First-principles data

With PBEsol, we obtain for Ta₃B₂C₂ in P6̄m2 (face: (0 0 1), rich: C) a (001) surface energy γ for the lowest-energy termination at the carbon-rich limit of 3.11 J/m² and a work function of the energetically preferred (001) termination in the carbon-rich limit of 6.12 eV.